First-principles data

AlSb(110) [F-43m] covered by Cu3Sn(100) [Pmmn] by r²SCAN+rVV10 with HSE06 band edges (remark: this method failed a lab check: a barrier's change between two metals on one substrate) => Schottky barrier to the conduction band 0.87 eV, Schottky barrier to the valence band 0.68 eV
monolayer GaTe on HfTe2 by r²SCAN+rVV10 with HSE06 band edges (remark: this method failed a lab check: a barrier's change between two contacts, against spectra) => Schottky barrier to the conduction band 1.269 eV, Schottky barrier to the valence band 0.854 eV
Ca2In in contact with β-Ga2O3(001) by r²SCAN with HSE06 band edges (remark: this method failed its lab check) => Schottky barrier to the conduction band -0.31 eV, Schottky barrier to the valence band 4.49 eV
Lu2O3(110) [Ia-3] covered by CoSi2(110) [Fm-3m] by r²SCAN+rVV10 with HSE06 band edges (remark: this method failed a lab check: a barrier's change between two metals on one substrate) => Schottky barrier to the conduction band 2.17 eV, Schottky barrier to the valence band 3.55 eV
Gd2Sn2O7(110) [Fd-3m] covered by WN(0001) [P-6m2] by r²SCAN+rVV10 with HSE06 band edges (remark: this method failed a lab check: a barrier's change between two metals on one substrate; 4f levels left out) => Schottky barrier to the conduction band 0.95 eV, Schottky barrier to the valence band 3.61 eV
Al on c-BN(001) by r²SCAN with HSE06 band edges (remark: this method failed its lab check) => Schottky barrier to the conduction band 2.60 eV, Schottky barrier to the valence band 3.18 eV
TaGe2 in contact with InGaP2(110) by r²SCAN with HSE06 band edges (remark: this method failed a lab check: a barrier's change between two contacts on one III–V crystal; this method failed a lab check: a barrier's change between two nitrides or other such compounds on Si or Ge) => Schottky barrier to the conduction band 0.98 eV, Schottky barrier to the valence band 0.75 eV
TiS in contact with 4H-SiC(0001) by r²SCAN with HSE06 band edges (remark: this method failed its lab check) => Schottky barrier to the conduction band -0.32 eV, Schottky barrier to the valence band 3.46 eV
ZrC in contact with BAs(110) by r²SCAN with HSE06 band edges (remark: this method failed a lab check: a barrier's change between two contacts on one III–V crystal; this method failed a lab check: a barrier's change between two nitrides or other such compounds on Si or Ge) => Schottky barrier to the conduction band 1.59 eV, Schottky barrier to the valence band 0.17 eV
P42/mnm TaO2(100) on F-43m BN(110) by r²SCAN+rVV10 with HSE06 band edges (remark: this method failed a lab check: a barrier's change between two metals on one substrate) => Schottky barrier to the conduction band 3.39 eV, Schottky barrier to the valence band 2.40 eV
a-Hf0.6Be0.4O1.6/4H-SiC interface by r²SCAN with hybrid band edges (remark: a learned potential made the glass; this method failed a lab check: barrier for electrons) => conduction band discontinuity (barrier for electrons) 0.969 eV
Sr5Si3 in contact with Si(100), with Ga segregation by r²SCAN with HSE06 band edges (remark: this method failed its lab check) => Schottky barrier to the conduction band 0.34 eV, Schottky barrier to the valence band 0.78 eV
Ni(001) bonded to AlN(11−20) by r²SCAN+rVV10 with HSE06 band edges => Schottky barrier to the conduction band 2.98 eV
Pd in contact with Ge(111) by r²SCAN with HSE06 band edges => Schottky barrier to the conduction band 0.60 eV, Schottky barrier to the valence band 0.06 eV; vs measured: Pd on Ge: Schottky barrier for electrons 0.529 eV (single crystal, (111) face, 298 K, mean of many contacts, n-type Sb-doped 2.5e15 cm-3, effective barrier, I-V)
Cr(110) bonded to NaF(001) by r²SCAN+rVV10 with HSE06 band edges => Schottky barrier to the conduction band 3.03 eV
NiSi in contact with Si(110) by r²SCAN with HSE06 band edges (remark: this method failed its lab check) => Schottky barrier to the conduction band 0.50 eV, Schottky barrier to the valence band 0.62 eV; vs measured: NiSi on Si: Schottky barrier for electrons 0.67 eV (n-type), Schottky barrier for holes 0.4 eV (p-type Si, optical barrier)